Within LDA, TaTi3Au2 (Amm2) is found to have an average DOS within approximately ±0.2 eV of the Fermi level of 1.006 states/eV per atom.

Within r²SCAN, Pb3Si4Ge (Pm) is found to have an average distance between Ge and its 4 nearest neighbours of 2.524 angstrom and an average distance between Si and its 4 nearest neighbours of 2.525 angstrom.

Within WC, B1 InN is found to have an average DOS within approximately ±0.4 eV of the Fermi level of 0.210 states/eV per atom.

S₂Sc₂Se (No. 166) was studied in PET-OMat-S+D3(BJ) (machine-learned potential), where its K0 equals 42 GPa.